According to DFT-HSE06, the (11-20) CoPtNi3 surface (R3m) (film thickness 7.7 Å) has a magnetization M of 1.00 Bohr magnetons per atom.
At the DFT-r2SCAN level, a neutral C interstitial in Pt9Sn2Bi (P4/mmm) (24-atom cell) shows an electronic DOS in a window of about ±0.4 eV centered on the Fermi energy of 0.477 states/eV per atom.
At the MACE-MPA-0 (machine-learned potential) level, the (11-20) LaOH surface (R-3m) (film thickness 8.0 Å) shows a surface energy σ of 0.86 J/m2.
According to WC, a P atom occupying an O lattice site (PO) (site 1 of 4) in Zr2TiGeO8 (Cmm2) (1 out of 16) has a total spin magnetic moment of the cell of 1 Bohr magnetons and a maximum local spin moment of 0.630 Bohr magnetons.